First-principles data

Compound	Space group	Method	Result
Sr2ScMoO6	P21/c	r²SCAN+U	rms displacement at 298 K (Mo, a) 0.054 Å; rms displacement at 298 K (Mo, b) 0.055 Å; rms displacement at 298 K (Mo, c) 0.054 Å; rms displacement at 298 K (O, a) 0.087 Å; rms displacement at 298 K (O, b) 0.092 Å; rms displacement at 298 K (O, c) 0.089 Å
GeTeSe	P21/m	r²SCAN+rVV10	mean on site force constant (Ge) 90 N/m; mean on site force constant (Te) 74 N/m; mean on site force constant (Se) 95 N/m